DFT results

Formula	Symmetry	System	Functional	Remark	Result
monoclinic zirconia	P2₁/c	oxygen divacancy, lowest-energy structure taken separately for each charge	HSE06 hybrid DFT	the supercell may bias an open shell's anisotropy; not checked against measurements	∂E^f/∂ε_biax, (001) plane, tensile ε > 0, q = -1, E_F = VBM -62 meV/%; linear coefficient of E_f(ε) for uniaxial stress in the [100] direction, ε > 0 in tension, charge state -1, ε_F at the VBM -57 meV/%
cubic gallium arsenide	F4̄3m	antiphase domain boundary on (110), after in-plane rigid-body translation from the ideal structure, 3% tensile strain normal to the plane, including work against the constant stress	PBEsol on r²SCAN geometries	not checked against measurements	fault energy per unit area 403 mJ/m²